Calculated properties

Task: estimate the PET-OMat-S (machine-learned potential) result for Mg2Cu4S3Te3 (P3m1, no. 156).
Answer: bulk modulus B 55 GPa